Crystal & Case & Method & Remark & Impurity segregation energy at the most favourable site with respect to a substitutional lattice site in bulk RhAl (negative = exothermic) [eV] \\
\hline
Rh-substituting Al at the [001] symmetric tilt Σ5 (310) grain boundary in CsCl-type RhAl & 0.84 nm² per antisite atom & PBEsol & not checked against measurements & -2.00 \\